Computed values

According to HSE06-D3(BJ)//r2SCAN+rVV10, the reaction O-H* + O-Hf(NEtMe)3* → (O)2Hf(NEtMe)2* + HNEtMe (later ligand exchange; following O-H* + Hf(NEtMe)4 → O-Hf(NEtMe)3* + HNEtMe; the grafted Hf is bonded to one O of the surface) on Si(100)-(2×1), with one OH and one H on each dimer, and every OH on the same side of the row (1.18 nm² cell) (remark: not checked against measurements; may be largely strain) has an energy of reaction to the separated products of -0.04 eV, a reaction energy, final state = products on the surface before desorption of -0.94 eV and a desorption energy of the gaseous product of 0.90 eV.
At the rev-vdW-DF2//r2SCAN+rVV10 level, the reaction SiH3(NiPr2) → SiH3* + NiPr2* (SiH3(NiPr2) = (diisopropylamino)silane) on bare Mo(110) (1.12 nm² cell) (remark: not checked against measurements) shows a reaction energy to the adsorbed products, relative to the separated reactants of -2.90 eV.
At the rev-vdW-DF2 level, the elementary step CH3N(CH3)CCH2* → CH3N(CH3)CCH* + H* at the Al/Ni-terminated (110) surface of NiAl (remark: not checked against measurements) shows a ΔE_rxn (species adsorbed separately) of 0.16 eV.
At the rev-vdW-DF2 level, the reaction Rh(EtCp)* → Rh* + (EtCp)* on Rh(211) (remark: this method puts whole depositions too far uphill) shows a ΔE_rxn (species adsorbed separately) of 0.11 eV.
According to rev-vdW-DF2//r2SCAN+rVV10, the reaction Co(CO)3(NO) → Co(CO)2(NO)* + CO on amorphous Si3N4 with 4.3 NH2 and 4.3 NH per 100 Å² of surface (A = 1.16 nm² per cell) (remark: not checked against measurements; its edge-sharing tetrahedra may be unusually reactive; one patch of a glass that a learned potential made; the slab has a lower form) has a reaction energy to the adsorbed products, relative to the separated reactants of 0.14 eV, an overall reaction energy, separated reactants to separated products of 0.33 eV and a desorption energy of the gaseous by-product of 0.19 eV.
At the optB88-vdW//r2SCAN+rVV10 level, the reaction RuCp2 → C10H9Ru* + H* (by C-H scission; RuCp2 = bis(cyclopentadienyl)ruthenium) at a full inhibitor layer of bis(dimethylamino)dimethylsilane (bound by SiMe2(NMe2)2 → SiC6H17N2* + ½ H2; 1.9 per nm²) on Ru(0001) (clean surface) (A = 1.57 nm² per cell) (remark: not checked against measurements; the inhibitors move aside, over an unknown barrier) shows a reaction energy to the adsorbed products, relative to the separated reactants of 0.17 eV.
At the rev-vdW-DF2 level, CH3NH2* → CH3* + NH2* on the Ni/Si-terminated NiSi(010) surface (b < a < c) (remark: not checked against measurements) shows a ΔE_rxn (species adsorbed separately) of -0.81 eV.
At the optB88-vdW//rev-vdW-DF2 level, SiH3SiHSiH3* → SiH3SiH* + SiH3* on Si-terminated NiSi2(111) (remark: not checked against measurements) shows a ΔE_rxn (species adsorbed separately) of -0.22 eV.
According to rev-vdW-DF2//r2SCAN+rVV10, the etch step HCl(g) → Cl (on 1 Ge) + H (on 1 O) (HCl splitting its H-Cl bond, starting over Ge and O) on clean rutile GeO2(110) surface (simulation cell of 1.07 nm²) (remark: not checked against measurements; sensitive to the slab's thickness) has a reaction energy from separated reactants to product of -1.62 eV.
At the r2SCAN+rVV10//rev-vdW-DF2 level, dissociation of adsorbed cyclo[CH(SiCl2)CHCHCHCH] into adsorbed Cp and adsorbed SiCl2 on Ru/Si-terminated CsCl-type RuSi(110) (remark: not checked against measurements) shows a ΔE_rxn (species adsorbed separately) of 0.44 eV.
According to rev-vdW-DF2//r2SCAN+rVV10, the reaction HfCp2Me2 → Hf(C5H5)2Me* + Me* (HfCp2Me2 = bis(cyclopentadienyl)dimethylhafnium) at a full inhibitor layer of trimethoxy(propyl)silane (bound by Si(nPr)(OMe)3 → SiC5H13O2* + CH2O* + ½ H2; 2.0 per nm²), less one molecule per cell, on W(110) (clean surface) (A = 1.48 nm² per cell) (remark: not checked against measurements; the reference layer relaxed to a lower form) has a reaction energy to the adsorbed products, relative to the separated reactants of -0.75 eV.
According to RPBE//rev-vdW-DF2, the reaction AlH(CH3)I* → AlH(CH3)* + I* on Al-terminated γ-TiAl(110) (remark: this method puts whole depositions too far uphill) has a ΔE_rxn (species adsorbed separately) of 0.00 eV.